C7H6Cl2N4 in No. 14, point defect Se_Cl, on the 4e position, fractional coordinates 0.39, 0.1, 0.78 by r2SCAN+rVV10 with HSE06 band edges => charge-state transition level (+1/0) referenced to the VBM 0.69 eV, charge-state transition level (+1/0) under the CBM 2.96 eV, charge-state transition level (0/-1) referenced to the VBM 2.35 eV, charge-state transition level (0/-1) under the CBM 1.29 eV